Ta2HfVN4 (P4mm) | r²SCAN | N(E) within ~0.2 eV of EF: 0.460 states/eV per atom
Nb2TiMo (C2/m) | PET-MAD-S 1.6 (machine-learned potential) | B0: 133 GPa
MgCd4Se5 (I-4) | HLE17 | direction-averaged hole mass mh (harmonic mean): 0.424 mₑ
Hf4GaC2Se (P-6m2) | HSE06 | theoretical energy gap: 0.00 eV
Mg2AuAg (P4/mmm) | PET-OMAD-S (machine-learned potential) | lowest zone-center optical phonon frequency (negative if imaginary): 50.53 cm^-1
TiMg2 (P6/mmm) | HSE06 | theoretical energy gap: 0.00 eV
KNaZn2Sb2 (P-3m1) | PBEsol | theoretical energy gap: 0.64 eV
TiPtSe4 (P-3m1) | rVV10 | N(E) within ~0.2 eV of EF: 0.332 states/eV per atom | Voigt–Reuss–Hill shear modulus: 25.03 GPa | Hill Young's modulus EH: 63.31 GPa | elastic stiffness coefficient c11: 123.2 GPa | elastic stiffness coefficient c12: 38.36 GPa | elastic stiffness coefficient c13: 23.84 GPa
tellurium(IV) oxide (P42/mbc) | HSE06+D3(BJ) | theoretical energy gap: 4.77 eV; vs experiment: TeO2 (amorphous): optical gap = 3.44 eV
ScHgZnAl (F-43m), on the lattice of ScAgZnAl | HSE06 | theoretical energy gap: 0.00 eV
InAlAsSb (P-4m2) | PBEsol (remark: without LO-TO splitting) | highest optical phonon frequency at Γ: 336 cm^-1
TiCuGeSi (P4/nmm) | HSEsol (remark: without LO-TO splitting) | highest optical phonon frequency at Γ: 356 cm^-1